Calculated properties

| compound | symmetry | theory | volume [Å³ per atom] |
|---|---|---|---|
| Ga2AlP3 | P63mc | r2SCAN | 20 |